* B1 Mg2 N3 Zn1 (P63/mmc, No. 194): perturbation theory (r2SCAN) clamped-ion permittivity ε∞ used for AMSET transport calculations 4.4
* Ni1 Sr8 (Fm-3m, No. 225): r2SCAN meta-GGA largest site-resolved magnetic moment 0.17 μB, saturation magnetization 0.03 T, abs(P(EF)) 4 %
* La1 Si3 Ta1 (P63/mmc, No. 194): the Boltzmann equation for a metal (r2SCAN, scaled by Ziman's formula, with PBEsol's spin-orbit correction) phonon contribution to the resistivity at 77 K from Ziman's formula with the r2SCAN functional and any spin-orbit coupling (SOC) correction 6.33 μΩ-cm
* (001)-oriented Ag2 Ge1 S3 surface (P21/c, No. 14): r2SCAN meta-GGA specific surface energy 0.21 J/m^2
* Ti2Pt3 (Cmcm): r2SCAN meta-GGA elastic shear modulus 58 GPa, modulus of elasticity in tension 159 GPa
* Ag2 Pd1 (P4/mmm, No. 123): r2SCAN+rVV10 ρ 11.08 g/cm³, E_coh 3.65 eV atom⁻¹, Fermi-level density of states 0.327 per eV per atom
* Bi1 S2 Tl1 (R-3m, No. 166): strained cells' levels (r2SCAN, without spin-orbit coupling) electron deformation potential 4.1 eV
* Ga1 N2 Y1 (Pna21, No. 33): a photodiode's simulation (drift-diffusion, with HSE06's gap and AMSET on r2SCAN's bands) photodetector bandwidth 7.76 GHz, bandwidth × quantum efficiency 7.76 GHz, J_sat 742.1 A/cm², quantum efficiency at a wavelength of 248 nm 100 %
* Ba1 Ga2 Se2 Te2 (Cccm, No. 66): HSE06 hybrid DFT formation enthalpy -1.09 eV atom⁻¹
* Si1 Te4 Zn2 (I-4, No. 82): HSE06 hybrid DFT volume per atom 29.8 Å³/atom
* Cs1 Er1 Te2 (R-3m, No. 166): PBEsol, with HSE06's band energies hole momentum relaxation time 10 fs, hole mobility μh along the most favorable axis, calculated with full matrix elements 43 cm²/Vs, thermopower magnitude at a hole density of 10¹⁸ cm⁻³ from the same model 490 μV/K, hole density-of-states effective mass (HSE06 bands) 1.04 mₑ, hole weighted mobility μw (mobility × DOS mass^(3/2)) 34 cm²/Vs, basal-plane hole mobility (tetragonal, trigonal or hexagonal crystal) 43 cm²/Vs
* Ba1 Bi2 O1 Sr3 (I4mm, No. 107): HSE06 hybrid DFT theoretical band-gap energy 1.26 eV